DFT results

Compound; Case; Method; Remark; Result
(101) surface of α-cristobalite SiO2 with 4.9 Q³ silanols/nm²; band of the Si-O stretch of OH bonded to Hf and Si (one mode per cell) at the reacting site after the step O-HfCl3* + glycol → O-HfCl2(OCH2CH2OH)* + HCl (earlier: HfCl4 binds at O-H and loses Cl as HCl), A_cell = 1.6 nm²; rev-vdW-DF2; the product may have lower forms; mean bond length ⟨r⟩ of the stretching bonds 1.689 angstrom
β-Si3N4(0001) with 6.0 NH2 and 6.0 NH per nm²; band of the N-H stretch of weakly hydrogen-bonded NH bonded to two Si (one mode per cell) at the reacting site after the step N-H* + MoCl5 → N-MoCl4* + HCl, 1.5 nm² cell; r2SCAN+rVV10; "other bonds also changed, which the equation doesn't show; the product may have lower forms"; "mean bond length ⟨r⟩ of the stretching bonds 1.016 angstrom; axial component of the bond's Cartesian interatomic force constant 40.1 eV/Å²; H···N hydrogen-bond length 2.57 angstrom"